| compound | space group | case | theory | remark | result | lab value |
|---|---|---|---|---|---|---|
| FeBr2 | - | sheet | DFT (PBEsol) | - | density of states N(E) averaged over approximately EF ± 0.2 eV 0.837 states/eV per atom; electron spin polarization in an energy window around EF -100 %; largest atomic spin magnetic moment 3.368 μ_B | - |
| CoP3 skutterudite | - | (111)-plane biaxial strain: +1.5%, cell clamped out of plane | DFT (PBE) | - | total energy per atom referenced to zero strain 6.619 meV atom⁻¹; average in-plane stress (tensile positive) 5.033 GPa | - |
| orthorhombic Ca6SiGeO2 | Imm2 | +2.4% [100] uniaxial strain | DFT (PBE) | - | distance from germanium to the furthest atom in its first coordination sphere 3.615 angstrom; average transverse strain -0.396 % | - |
| tetragonal Ni3Ag4 | I4/mmm | - | SCAN | - | net magnetic moment μ 0.2 μB per atom | - |
| Na2Al2SSe3 | P3m1 | - | SCAN | - | calculated Eg^dir 0.269 eV | - |
| SrCaRe2Bi4 | P4mm | - | DFT (PBE) | - | density of states N(E) averaged over approximately EF ± 0.2 eV 0.747 states/eV per atom | - |
| tetragonal CoRuSi2 | P4mm | - | PET-OMat-S (machine-learned potential) | without LO-TO splitting | maximum zone-center phonon frequency (no LO-TO splitting) 409 cm^-1 | - |
| ZrMoSiN | R3m | - | DFT-LDA | - | D_calc 6.944 g/cm3; average nearest-neighbor distance 2.256 angstrom; cell length a 3.168 angstrom; cell length c 18.92 angstrom; average Mo-site bond length (3 nearest neighbors) 2.104 angstrom | - |
| monoclinic WTeMo2O12 | Cm | -0.5% biaxial strain parallel to (001) | PET-MAD-S 1.6 (machine-learned potential) | - | total energy per atom referenced to zero strain 0.827 meV atom⁻¹; average in-plane stress (tensile positive) -1.932 GPa | - |
| cubic BaCaLuAsO6 | F-43m | - | DFT (PBE) | without LO-TO splitting | maximum zone-center phonon frequency (no LO-TO splitting) 756 cm^-1 | - |
| orthorhombic GeHfO3 | Amm2 | - | r2SCAN meta-GGA | doubtful: it includes the strain energy of another functional's geometry | E_f -2.6 eV atom⁻¹ | - |
| vacancy-ordered double perovskite Cs2SnI6 | - | - | DFT (PBE) | - | bulk elastic modulus 7 GPa | - |
| cubic Pr3CdC | Pm-3m | - | DFT (PBE) | - | D_calc 7.059 g/cm3; average nearest-neighbor distance 2.734 angstrom; cell length a 5.049 angstrom; average Cd-site bond length (12 nearest neighbors) 3.570 angstrom | - |
| galena (PbS) | Fm-3m | - | GLLB-SC | - | me* 0.20 m0 | electron mass = 0.1 m_e |
| tetragonal HfGe3O8 | I4/mmm | - | DFT (PBE) | - | E_f -1.5 eV atom⁻¹ | - |
| GaAl2NAs2 | P3m1 | - | PET-MAD-S 1.6 (machine-learned potential) | - | mean atomic volume 18 A^3/atom | - |